With PBEsol ΔSCF on r2SCAN+rVV10 geometries, we obtain for a Cl atom (bonded to Si; one of 2 alike) of intact adsorbed SiCl4 on hydroxylated m-HfO$_2$(001) at a bridging OH coverage of 7.6 nm⁻² (θ = 0.95 nm⁻²) (remark: its lab check passed, but had no case like this) a Cl 2p3/2 core-level binding energy (CLBE, from the surface's pre-adsorption vacuum level, aligned to one measured peak) of 204.89 eV.